At the PBEsol level, randomly distributed Ta vacancies in TaSi2 (P6222, #180) (defect-to-lattice-site ratio 12.2:100, corresponding to 37% of the tantalum positions) shows a shortest Ta–Ta distance of 3.00 Å, a minimum interatomic distance r_min for Ta-Si pairs of 2.49 Å and a shortest Si–Si distance of 2.35 Å.